Calculated properties

HSE06 run on CdAlSbTe (R3m) finished: calculated smallest direct gap = 1.70 eV, calculated E_g^SOC = 1.44 eV
r2SCAN run on LuTiSbO6 (P312) finished: mean atomic volume = 12.1 Å3/atom
HSE06 run on NaZn2GaTe4 (I-42m) finished: calculated smallest direct gap = 1.98 eV
DD-RSH-CAM with spin-orbit coupling run on Zn2SiO4-II finished: calculated electronic band gap = 6.86 eV [lab value: Zn2SiO4 (willemite, R-3): band gap = 5.4 eV]
r2SCAN+rVV10 run on tetragonal silver gallium tin sulfide (AgGaSnS4) (No. 82) finished: shear elastic modulus = 16 GPa, Young's modulus = 43 GPa
r2SCAN+rVV10 run on Sr8Sb4OF2 (I4/mmm) finished: ΔE_f = -2.13 eV/atom
r2SCAN run on orthorhombic magnesium cadmium zinc sulfide (Mg2CdZn2S5) (No. 36) finished: ion-clamped dielectric constant (r²SCAN) = 4.67
Boltzmann equation in the hybrid HSE06 run on ilmenite-type ZnGeO3 finished: relative coherence contribution to the lattice thermal conductivity at 300 K (BTE, HSE06) = 4.32 %, lattice thermal conductivity anisotropy ratio κ_max/κ_min at 300 K (BTE, HSE06) = 1.65, κ_L along the lowest-κ direction at 300 K (HSE06, BTE) = 6.13 W/(m K), phonon ⟨Γ/ω⟩ at 300 K (HSE06, BTE) = 1.85 %, orientation-averaged phonon thermal conductivity at 300 K calculated with the HSE06 hybrid functional = 8.8 W/(m K)